First-principles data

[LDA (VWN)] InAuB2C2 [P-3m1, trigonal]: density of states N(E) averaged over approximately EF ± 0.2 eV = 0.244 states/eV per atom
[r2SCAN] SnTiC2 [R-3m]: density of states N(E) averaged over approximately EF ± 0.2 eV = 0.170 states/eV per atom, average electron speed at the Fermi level = 5.034 10⁵ m/s
[LDA] Ti2VS4Se2 [P3m1, trigonal], -3% equibiaxial strain in (0001), other strain components zero: density of states N(E) averaged over approximately EF ± 0.2 eV = 0.519 states/eV per atom, highest spin moment of any atom = 0.000 μB
[LDA] cubic perovskite BaCrO3 (remark: not the ground state): density of states N(E) averaged over approximately EF ± 0.2 eV = 0.785 states/eV per atom, spin polarization near the Fermi level = 79.98 %, highest spin moment of any atom = 1.539 μB, GH = 108.9 GPa, E_VRH = 273.0 GPa, C11 = 271.8 GPa
[LDA] PtIrSi2 [Pmn21, orthorhombic], under biaxial strain of +1% in the (001) plane: density of states N(E) averaged over approximately EF ± 0.2 eV = 0.132 states/eV per atom, energy relative to the unstrained structure = 3.356 meV atom⁻¹, mean in-plane stress σ∥ (positive = tensile) = 3.747 GPa
[LDA] WS2, isolated sheet, +6% uniaxial strain along the shortest lattice vector, other dimensions fixed: density of states N(E) averaged over approximately EF ± 0.2 eV = 0.377 states/eV per atom
[LDA] InAl3C3 [P-6m2, hexagonal]: density of states N(E) averaged over approximately EF ± 0.2 eV = 0.266 states/eV per atom
[PBE] Tl2MnCoBr6 [P-3m1, trigonal]: density of states N(E) averaged over approximately EF ± 0.2 eV = 0.709 states/eV per atom, highest spin moment of any atom = 4.230 μB
[PBEsol] Mo2GeSi3 [Amm2, orthorhombic], uniaxially strained by +0.8% along [100]: density of states N(E) averaged over approximately EF ± 0.2 eV = 0.096 states/eV per atom, energy relative to the unstrained structure = 1.100 meV atom⁻¹, uniaxial stress (tension positive) = 3.315 GPa
[LDA] Si5Ge4Sn [R3m, rhombohedral], under 2 GPa pressure: density of states N(E) averaged over approximately EF ± 0.2 eV = 0.093 states/eV per atom
[r2SCAN] Pb4GeSn3 [P2, monoclinic], uniaxially strained by -1% along [001]: density of states N(E) averaged over approximately EF ± 0.2 eV = 0.152 states/eV per atom, energy relative to the unstrained structure = 0.433 meV atom⁻¹, uniaxial stress (tension positive) = -0.316 GPa
[rSCAN] Be [P63/mmc, hexagonal]: density of states N(E) averaged over approximately EF ± 0.2 eV = 0.053 states/eV per atom
[AM05] RbKCu2 [Fm-3m], at 2 GPa: density of states N(E) averaged over approximately EF ± 0.2 eV = 0.119 states/eV per atom
[PBEsol] Ni3Sn2Bi2 [C2/m] (remark: doubtful: the k-mesh, or the interpolation on it, may be too coarse): density of states N(E) averaged over approximately EF ± 0.2 eV = 0.452 states/eV per atom
[PW91] Sc3InB [Pm-3m], on the lattice of Sc3InN: density of states N(E) averaged over approximately EF ± 0.2 eV = 0.919 states/eV per atom
[LDA (VWN)] W4Mo [Fmmm, orthorhombic], under biaxial strain of -1.5% in the (100) plane: density of states N(E) averaged over approximately EF ± 0.2 eV = 0.517 states/eV per atom
[PBE] Li6CS [P-6m2, hexagonal]: density of states N(E) averaged over approximately EF ± 0.2 eV = 0.104 states/eV per atom
[r2SCAN] Ag2Cu3NiSn2 [R3m, rhombohedral], under 4.5 GPa pressure: density of states N(E) averaged over approximately EF ± 0.2 eV = 0.300 states/eV per atom
[PBE+D3(BJ)] TiReSe4 [P-6m2], at 2 GPa: density of states N(E) averaged over approximately EF ± 0.2 eV = 0.715 states/eV per atom, spin polarization near the Fermi level = 22.71 %, highest spin moment of any atom = 0.247 μB
[GFN1-xTB (tight binding)] Ge2C3 [R-3m], at 3 GPa: density of states N(E) averaged over approximately EF ± 0.2 eV = 0.191 states/eV per atom
[WC] Ta2TiC3 [I4/mmm]: density of states N(E) averaged over approximately EF ± 0.2 eV = 0.315 states/eV per atom
[r2SCAN] GeSiCSn [Pmm2, orthorhombic]: density of states N(E) averaged over approximately EF ± 0.2 eV = 0.268 states/eV per atom, average electron speed at the Fermi level = 8.494 10⁵ m/s
[PBE] TaIrO4 [Cmmm, orthorhombic]: density of states N(E) averaged over approximately EF ± 0.2 eV = 0.252 states/eV per atom
[LDA] hexagonal Ni2In (remark: doubtful: the average over energy may be far from the value at the Fermi level itself, and can even change the other way): density of states N(E) averaged over approximately EF ± 0.2 eV = 0.608 states/eV per atom
[revPBE] FeCoB2 [P21/m], +3% uniaxial strain along [001]: density of states N(E) averaged over approximately EF ± 0.2 eV = 0.629 states/eV per atom, spin polarization near the Fermi level = -65.61 %, highest spin moment of any atom = 1.137 μB
[PBEsol+SOC] fcc Sb [Fm-3m, cubic]: density of states N(E) averaged over approximately EF ± 0.2 eV = 0.681 states/eV per atom, average electron speed at the Fermi level = 13.77 10⁵ m/s
[PBEsol] Cd4SnSe5 [I4/mmm]: density of states N(E) averaged over approximately EF ± 0.2 eV = 0.171 states/eV per atom
[BLYP] AlB2-type VB2 [P6/mmm], -3% biaxial strain in the (0001) plane: density of states N(E) averaged over approximately EF ± 0.2 eV = 0.504 states/eV per atom, average electron speed at the Fermi level = 4.336 10⁵ m/s, energy relative to the unstrained structure = 32.54 meV atom⁻¹, mean in-plane stress σ∥ (positive = tensile) = -21.94 GPa
[AM05] Bi2CSe [Cm, monoclinic], keeping the Bi2CTe lattice: density of states N(E) averaged over approximately EF ± 0.2 eV = 0.158 states/eV per atom, average electron speed at the Fermi level = 3.625 10⁵ m/s
[r2SCAN] RuNi3GeSi3 [Pm]: density of states N(E) averaged over approximately EF ± 0.2 eV = 0.219 states/eV per atom
[optB88-vdW] Nb2AsP [Imm2, orthorhombic], uniaxially strained by +3% along [010]: density of states N(E) averaged over approximately EF ± 0.2 eV = 0.196 states/eV per atom, energy relative to the unstrained structure = 8.706 meV atom⁻¹, uniaxial stress (tension positive) = 5.583 GPa
[r2SCAN] CuCo7 [P4/mmm, tetragonal], under biaxial strain of -1.5% in the (001) plane: density of states N(E) averaged over approximately EF ± 0.2 eV = 0.685 states/eV per atom, spin polarization near the Fermi level = -63.66 %, highest spin moment of any atom = 1.877 μB